## ZrC [Fm-3m], Bi migration by the vacancy mechanism, on Zr's site, paired with a vacancy of Zr
PBEsol on r²SCAN geometries results
remark: the same calculation in r2SCAN missed its lab check; an upper bound; a lower path may be missing
diffusion activation energy at constant vacancy concentration: 2.46 eV

## Al3Sc (scandium trialuminide) [#221], beryllium diffusing by the vacancy mechanism, on Al's site, paired with a vacancy of Al
PBEsol on r²SCAN geometries results
remark: the same calculation in r2SCAN missed its lab check
diffusion activation energy at constant vacancy concentration: 1.10 eV

## IrAl [#221], chromium diffusing by the vacancy mechanism, on Ir's site, paired with a vacancy of Ir
RPBE on r²SCAN geometries results
remark: the same calculation in r2SCAN missed its lab check; an upper bound
diffusion activation energy at constant vacancy concentration: 4.47 eV

## Mo3Si (trimolybdenum silicide) [#223], cadmium diffusing by the vacancy mechanism, on Mo's site, paired with a vacancy of Mo
PBEsol on r²SCAN geometries results
remark: the same calculation in r2SCAN missed its lab check; an upper bound
diffusion activation energy at constant vacancy concentration: 1.93 eV

## Ti2CN [I41/amd], Ca migration by the vacancy mechanism, an ordered alloy, on Ti's site, paired with a vacancy of Ti
optB86b-vdW on r²SCAN geometries results
remark: the same calculation in r2SCAN missed its lab check
diffusion activation energy at constant vacancy concentration: 4.37 eV

## Ni2Al3 [#164], zinc diffusing by the vacancy mechanism, on Al's site, paired with a vacancy of Al
DFT (r2SCAN) results
remark: this method missed its lab check; an upper bound
diffusion activation energy at constant vacancy concentration: 0.80 eV

## TaC (tantalum carbide) [#225], lanthanum diffusing by the vacancy mechanism, on Ta's site, paired with a vacancy of Ta
RPBE on r²SCAN geometries results
remark: the same calculation in r2SCAN missed its lab check
diffusion activation energy at constant vacancy concentration: 4.77 eV

## Ta2N [P-31m], Rh migration by the vacancy mechanism, on Ta's site, paired with a vacancy of Ta
PBEsol on r²SCAN geometries results
remark: the same calculation in r2SCAN missed its lab check
diffusion activation energy at constant vacancy concentration: 2.90 eV

## TiSi2 (titanium disilicide) [#63], platinum diffusing by the vacancy mechanism, on Ti's site, paired with a vacancy of Ti, axes a < c < b
PBEsol on r²SCAN geometries results
remark: the same calculation in r2SCAN missed its lab check
diffusion activation energy at constant vacancy concentration: 3.63 eV

## ScAl [#221], iridium diffusing by the vacancy mechanism, on Sc's site, paired with a vacancy of Sc
PBEsol on r²SCAN geometries results
remark: the same calculation in r2SCAN missed its lab check; may not be converged with the cell's size
diffusion activation energy at constant vacancy concentration: 1.21 eV

## ZrN [Fm-3m], Cd migration by the vacancy mechanism, on Zr's site, paired with a vacancy of Zr
DFT (r2SCAN) results
remark: this method missed its lab check
diffusion activation energy at constant vacancy concentration: 3.99 eV

## MoP (molybdenum phosphide) [#187], manganese diffusing by the vacancy mechanism, on Mo's site, paired with a vacancy of Mo
RPBE on r²SCAN geometries results
remark: the same calculation in r2SCAN missed its lab check
diffusion activation energy at constant vacancy concentration: 3.57 eV

## TaN (tantalum nitride) [#189], nickel diffusing by the vacancy mechanism, on Ta's site, paired with a vacancy of Ta
optB86b-vdW on r²SCAN geometries results
remark: the same calculation in r2SCAN missed its lab check; may not be converged with the cell's size
diffusion activation energy at constant vacancy concentration: 3.36 eV

## Ti3SiC2 (titanium silicon carbide) [#194], silver diffusing by the vacancy mechanism, on Si's site, paired with a vacancy of Si
optB86b-vdW on r²SCAN geometries results
remark: the same calculation in r2SCAN missed its lab check
diffusion activation energy at constant vacancy concentration: 0.71 eV

## TaB2 [P6/mmm], Ag migration by the vacancy mechanism, on Ta's site, paired with a vacancy of Ta
DFT (r2SCAN) results
remark: this method missed its lab check; the ideal crystal is unstable in this method; an upper bound
diffusion activation energy at constant vacancy concentration: 5.55 eV

## ZrSi2 [Cmcm], Sn migration by the vacancy mechanism, on Si's site, paired with a vacancy of Si, axes c < a < b
PBEsol on r²SCAN geometries results
remark: the same calculation in r2SCAN missed its lab check
diffusion activation energy at constant vacancy concentration: 0.89 eV